r2SCAN meta-GGA run on NiV3Nb2 (P6_3/mmc) finished: interband part of Im ε(ω) at a photon energy of 3 eV = 19, interband part of Im ε(ω) at a photon energy of 5 eV = 12
r2SCAN+rVV10 run on C6H12ClCuNO5 (Cc) finished: minimum copper–chlorine bond distance d_min = 2.22 Å
r2SCAN+rVV10 run on V2AlTe4 (Fd-3m) finished: minimum aluminum–tellurium bond distance d_min = 2.63 Å, minimum vanadium–tellurium bond distance d_min = 2.79 Å
r2SCAN+U run on Cu2V3W(PO4)6 (P1) finished: total magnetic moment per atom = 0.14 Bohr magnetons per atom
r2SCAN meta-GGA run on AuNi4N (C2/c) finished: mean net atomic charge of Ni from Bader analysis = 0.40 e, mean net atomic charge of Au from Bader analysis = -0.44 e, mean net atomic charge of N from Bader analysis = -1.14 e
r2SCAN meta-GGA run on GaIr2RhSc4 (R-3m) finished: unscreened free-carrier plasma energy ħω_p = 4.28 eV, lowest principal unscreened plasma frequency = 3.98 eV, lowest bulk plasmon energy = 13.60 eV, quasi-static Q_LSPR (−ε1/ε2) at 633 nm = 0.41, solar absorptivity of the opaque material = 41 %, T_lum (film thickness 10 nm) = 44 %
r2SCAN meta-GGA run on Sn2CoSc2 (I4_1/amd) finished: minimum scandium–cobalt bond distance d_min = 2.62 Å, minimum cobalt–tin bond distance d_min = 2.65 Å
r2SCAN meta-GGA run on La2InGe2 (P4/mbm) finished: compression modulus = 61 GPa